monoclinic IrCa₃O₆ [P2₁/c] was studied in r2SCAN meta-GGA, where its elastic stiffness constant C11 equals 202 GPa, its elastic stiffness constant C12 equals 110 GPa, its elastic stiffness constant C13 equals 75.0 GPa, its elastic stiffness constant C22 equals 234 GPa, its elastic stiffness constant C23 equals 74.0 GPa and its elastic stiffness constant C33 equals 219 GPa.
Within r2SCAN+SOC, triclinic Co₂Fe₅ [P1̄] is found to have a magnetocrystalline anisotropy constant of 0.091 MJ/m³, a magnetocrystalline energy of 0.0065 meV per magnetic atom, an anisotropy field Ba of 0.093 T, a magnetic hardness parameter √(K/(μ₀M_s²)) of 0.14, a theoretical (BH)_max of 176 kJ/m³ and a spin magnetisation of 2.48 T.
triclinic AlGa₃Cu₄Se₈ [P1] was studied in r2SCAN shifted to the HSE06 gap, where its calculated onset–gap separation (E_onset − E_gap) equals 0.10 eV, its threshold energy for direct absorption of 10 per micrometer equals 2.67 eV, its absorption coefficient at 589 nm from direct transitions equals 4.8 per μm and its ideal PCE at 0.5 μm absorber thickness (direct transitions only) equals 28.1 %.
Within r2SCAN meta-GGA, the 121Sb Mössbauer spectrum of Sr2PtCu3Sb4 [P-4m2] is found to have a mean IS (vs. InSb) of 0.21 mm/s.